DFT results

[ωB97M-V//ωB97X-D3(BJ)] gas-phase dissociative electron attachment e⁻ + TaCl3(OiPr) → TaCl3⁻ + OiPr (remark: not checked against measurements; a ground state's spin is unsure): thermochemical threshold energy at 0 K = 3.27 eV
[RPBE] a Si dangling bond (backed by one Ge, one O and one Si) near the interface of HfO2/SiO2 on Si0.75Ge0.25(001) strained to Si, 0.6 Å into the Si0.75Ge0.25 from interface 1, the upper (001) face of Si0.75Ge0.25 against SiO2, total charge 0, reaction: among the atoms of Si-Cl + H2O, a step that breaks Si-Cl and O-H and forms Si-O, Hf-Cl and O-H (remark: one path at one site in one model; a more direct path may be much lower; not checked against measurements): forward barrier = 2.17 eV, reverse barrier = 4.23 eV
[HSE06] molybdenum iridium boride (Mo2IrB2) [Pnnm], r2SCAN structure, axes c < a < b: ballistic conductance per area (across the (111) plane) = 0.444 ×10¹⁵ S/m²
[rev-vdW-DF2] solid-phase CrO2F2, layered structure, space group P21/c, 4 formula units per primitive cell (remark: this method missed its lab check on differences between like compounds; melting and decomposition are ignored; the volume may be wrong, to judge by measurements; the crystal's bond lengths may be wrong, to judge by measurements; this functional's sublimation energies depend on the pseudopotentials): log10 of the vapor pressure in Pa (-175 °C) = 2.8, log10 of the vapor pressure in Pa (-125 °C) = 6.7, log10 of the vapor pressure in Pa (25 °C) = 10.3, sublimation temperature at a vapor pressure of 1 Torr = 93 K